Computed values

CsKAu2 in P4/mmm was studied in MS2, where its formation energy referenced to the Pm-3m phases of CsAu and KAu equals 25.23 meV per atom.